Calculated properties

| crystal | symmetry | case | method | average volume per atom [Å3/atom] |
|---|---|---|---|---|
| β-Ge3N4 | P63/m | at 15 GPa | MACE-MPA-0 (machine-learned potential) | 11.8 |